Simulation summary

Q: What does r2SCAN+rVV10 give for Mn_Cu (next to 8 Cu and 4 Ni) in tetragonal NiCu3 [No. 123] (1 in 24)?
A: The electronic density of states near the Fermi level (within about 0.4 eV) is 0.637 states/eV per atom, the spin polarization around the Fermi energy is -22.22 %, the M_tot per cell is 5.653 Bohr magnetons and the largest atomic spin magnetic moment is 3.760 Bohr magnetons.

Task: estimate the HSE06 hybrid DFT result for Hf4W2Al5Sn [P2/m] (far pair).
Answer: electronic density of states near the Fermi level (within about 0.4 eV) 0.424 states/eV per atom

Q: What does r2SCAN meta-GGA give for Ge_C (site 2 of 4) in rhombohedral Ta4Nb3C7 [No. 166] (14.3% Ge)?
A: The electronic density of states near the Fermi level (within about 0.4 eV) is 0.398 states/eV per atom.

Task: estimate the r2SCAN meta-GGA result for neutral V_Pd (site 3 of 3) in tetragonal Ba2SrPd4Sn3 [No. 115] (30-atom cell).
Answer: electronic density of states near the Fermi level (within about 0.4 eV) 0.614 states/eV per atom

Q: What does TM give for monoclinic Au6AgIn3 [No. 11]?
A: The electronic density of states near the Fermi level (within about 0.4 eV) is 0.301 states/eV per atom.

Q: What does TM give for a neutral Pt vacancy in ZrIr2Pt [P4/mmm] (32-atom cell)?
A: The electronic density of states near the Fermi level (within about 0.4 eV) is 0.616 states/eV per atom.

Q: What does r2SCAN+SOC give for a neutral W-on-Mo antisite (site 3 of 3) in W7Mo5 [Cmmm] (24-atom cell)?
A: The electronic density of states near the Fermi level (within about 0.4 eV) is 0.486 states/eV per atom.

Task: estimate the r2SCAN+SOC result for neutral V_Ta (site 2 of 2) in monoclinic Ta2Nb4C3 [No. 8] (27-atom cell).
Answer: electronic density of states near the Fermi level (within about 0.4 eV) 0.450 states/eV per atom

Task: estimate the DFT (PBEsol) result for a neutral Mn vacancy (next to 6 Mn, 4 Ta and 4 V) in TaV2Mn3 [P4/mmm] (24-atom cell).
Answer: electronic density of states near the Fermi level (within about 0.4 eV) 0.571 states/eV per atom

Q: What does r2SCAN meta-GGA give for orthorhombic TiNbMo6 [No. 38]?
A: The electronic density of states near the Fermi level (within about 0.4 eV) is 0.616 states/eV per atom.

Task: estimate the r2SCAN+SOC result for orthorhombic Sc5Si2Te2 [No. 64].
Answer: electronic density of states near the Fermi level (within about 0.4 eV) 0.800 states/eV per atom

Task: estimate the r2SCAN meta-GGA result for Bi substituting for Sb (next to 1 Au, 2 Pd and 1 Sb) in Pd3AuSb8 [R-3] (1 in 16).
Answer: electronic density of states near the Fermi level (within about 0.4 eV) 0.340 states/eV per atom

Task: estimate the DFT (PBEsol) result for a neutral Sn vacancy in CrSnO2 [R-3m] (28-atom cell).
Answer: electronic density of states near the Fermi level (within about 0.4 eV) 0.361 states/eV per atom, spin polarization around the Fermi energy 69.42 %, M_tot per cell 19.9 Bohr magnetons and largest atomic spin magnetic moment 2.533 Bohr magnetons

Task: estimate the HSE06 hybrid DFT result for Ga substituting for Au in HfAuAg [P4/nmm] (1 in 8).
Answer: electronic density of states near the Fermi level (within about 0.4 eV) 0.343 states/eV per atom

Q: What does DFT-LDA give for Zn_Cu (site 1 of 3) in orthorhombic Cu5In [No. 65] (1 in 30)?
A: The electronic density of states near the Fermi level (within about 0.4 eV) is 0.298 states/eV per atom.

Q: What does vdW-DF3-opt2 give for Sb substituting for Te (next to 3 Hf) in HfSnSe2Te2 [P3m1] (1 in 8)?
A: The electronic density of states near the Fermi level (within about 0.4 eV) is 0.368 states/eV per atom.

Q: What does HISS give for orthorhombic Sr6Ga9Al13Zn2 [No. 21] (far pair)?
A: The electronic density of states near the Fermi level (within about 0.4 eV) is 0.186 states/eV per atom.

Task: estimate the DFT-LDA result for orthorhombic InSn [No. 59].
Answer: electronic density of states near the Fermi level (within about 0.4 eV) 0.467 states/eV per atom

Task: estimate the HSE06 hybrid DFT result for CoPd7 [Fm-3m].
Answer: electronic density of states near the Fermi level (within about 0.4 eV) 0.482 states/eV per atom, spin polarization around the Fermi energy -64.05 % and largest atomic spin magnetic moment 2.591 Bohr magnetons

Task: estimate the HSE06 hybrid DFT result for neutral Mg_Ca in trigonal CaMgIn [No. 157] (27-atom cell).
Answer: electronic density of states near the Fermi level (within about 0.4 eV) 0.465 states/eV per atom

Task: estimate the rev-vdW-DF2 result for orthorhombic Sc7Si2Te2 [No. 44].
Answer: electronic density of states near the Fermi level (within about 0.4 eV) 1.025 states/eV per atom

Q: What does r2SCAN meta-GGA give for neutral N_i in tetragonal Pd12NiSn3 [No. 123] (32-atom cell)?
A: The electronic density of states near the Fermi level (within about 0.4 eV) is 0.635 states/eV per atom.

Task: estimate the r2SCAN meta-GGA result for monoclinic Co3AgCu2 [No. 8].
Answer: electronic density of states near the Fermi level (within about 0.4 eV) 0.666 states/eV per atom, spin polarization around the Fermi energy -59.55 % and largest atomic spin magnetic moment 1.999 Bohr magnetons

Task: estimate the HSE06 hybrid DFT result for CaSr3Pd [Fmm2].
Answer: electronic density of states near the Fermi level (within about 0.4 eV) 0.623 states/eV per atom